{"compound": "monoclinic La4SbP2S", "space_group": "P2/m", "method": "PET-OMAD-S (machine-learned potential)", "volume [Å³ per atom]": 28.2}
{"compound": "HfPdRuGa", "space_group": "F-43m", "method": "DFT (PBEsol)", "volume [Å³ per atom]": 15.4}
{"compound": "tetragonal Ag2Cu2O3", "space_group": "I41/amd", "system": "at 9 GPa", "method": "DFT (PBEsol)", "calculated band gap [eV]": 0.00, "measured": "Ag2Cu2O3 (I41/amd): optical gap = 2.2 eV (direct, RF magnetron sputtered film)"}
{"compound": "AlInCr2O8", "space_group": "P-3m1", "system": "on the lattice of ScInCr2O8", "method": "r2SCAN meta-GGA", "bulk modulus [GPa]": 26}
{"compound": "trigonal In2Al6P5As3", "space_group": "P3m1", "method": "r2SCAN meta-GGA", "hole mass (harmonic mean over directions) [m_e]": 0.331}
{"compound": "Hf2Sn3Se10", "space_group": "C2/m", "system": "+1.5% biaxial strain in the (001) plane, other dimensions held", "method": "HSE06+D3(BJ)", "calculated band gap [eV]": 0.51}
{"compound": "Cu2CdSnTe4", "space_group": "I-42m", "system": "+3% uniaxial strain along [100], other dimensions held", "method": "DFT (PBEsol)", "calculated band gap [eV]": 0.00}
{"compound": "tetragonal TaPd8", "space_group": "I4/mmm", "method": "DFT (PBEsol)", "volume [Å³ per atom]": 14.7}
{"compound": "Sc6WO12", "space_group": "R-3", "system": "-2.4% biaxial strain in the (0001) plane", "method": "r2SCAN meta-GGA", "remark": "doubtful", "mean electron mass [electron masses]": 3.64}
{"compound": "orthorhombic Hf2P3", "space_group": "Cmcm", "method": "DFT (PBEsol)", "reflectance at 589 nm [%]": 49.92, "refractive index at 589 nm": 3.406, "extinction coefficient at 589 nm": 2.792, "refractive index at 193 nm": 1.894, "extinction coefficient at 193 nm": 2.584}
{"compound": "orthorhombic PbCdSn2Se4", "space_group": "Imma", "method": "DFT-LDA", "remark": "doubtful: it includes the strain energy of another functional's geometry", "energy of formation [eV per atom]": -0.44}
{"compound": "tetragonal Pt5ZnSi", "space_group": "P4/mmm", "method": "HSE06 hybrid DFT", "bulk modulus [GPa]": 225}